compound; symmetry; system; functional; remark; activation energy of diffusion at a fixed vacancy concentration [eV]
cubic ZrC; Fm-3m; vacancy-assisted niobium migration, on Zr's site, paired with a vacancy of Zr; DFT (r2SCAN); "this method missed its lab check; a lower path may be missing; may be too low, as another hop didn't converge"; 5.24
orthorhombic IrSi; Pnma; vacancy-assisted zirconium migration, on Ir's site, paired with a vacancy of Ir, axes b < a < c; RPBE on r²SCAN geometries; "the same calculation in r2SCAN missed its lab check; may not be converged with the cell's size"; 1.95
cubic HfC; Fm-3m; vacancy-assisted antimony migration, on Hf's site, paired with a vacancy of Hf; optB86b-vdW on r²SCAN geometries; "the same calculation in r2SCAN missed its lab check; a lower path may be missing"; 3.15
tetragonal Ru2Al3; I4/mmm; vacancy-assisted gallium migration, on Al's site, paired with a vacancy of Al; optB86b-vdW on r²SCAN geometries; "the same calculation in r2SCAN missed its lab check; an upper bound"; 0.77
Mo3Al; Pm-3n; Li migration by the vacancy mechanism, on Mo's site, paired with a vacancy of Mo; PBEsol on r²SCAN geometries; "the same calculation in r2SCAN missed its lab check; an upper bound"; 2.65
orthorhombic TiSi2; Cmcm; vacancy-assisted niobium migration, on Ti's site, paired with a vacancy of Ti, axes a < c < b; DFT (r2SCAN); "this method missed its lab check; an upper bound"; 5.37
cubic Ni3Si; Pm-3m; vacancy-assisted titanium migration, on Ni's site, paired with a vacancy of Ni; RPBE on r²SCAN geometries; "the same calculation in r2SCAN missed its lab check; an upper bound"; 0.77
orthorhombic Mo2C; Pbcn; vacancy-assisted tin migration, on Mo's site, paired with a vacancy of Mo, axes a < c < b; DFT (r2SCAN); this method missed its lab check; 2.41